Calculated properties

Within DFT-PBEsol, a neutral Fe vacancy in MnRuFeAl (space group R3m) (32-atom cell) (remark: doubtful: the average over energy may be far from the value at the Fermi level itself, and can even change the other way) is found to have an average DOS within approximately ±0.4 eV of the Fermi level of 0.769 states/eV per atom.